W substituting for Rh at the Σ3 (112)[1-10] symmetric tilt grain boundary in RhAl with the CsCl structure, substituting on the most compressed Rh site, one solute atom per 0.87 nm² by r2SCAN (remark: not checked against measurements) -> segregation energy relative to a substitutional site in bulk RhAl (negative = favorable segregation) 0.20 eV